Formula	System	Functional	Remark	Zr Bader charge (ground state) [e]	net Bader charge of the core-ionized zirconium atom, core-hole charge included [e]
hydroxylated monoclinic ZrO2(-111), with 4.5 bridging OH per nm²	surface Zr atom (bonded to 6 O, and to S of the adsorbate; 1.6 Å below the adsorbate-free surface's top heavy atom) beside intact adsorbed PhSH, coverage 0.75 per nm²	r2SCAN on r2SCAN+rVV10 geometries	at best metastable, as a reacted form is lower	2.61	2.66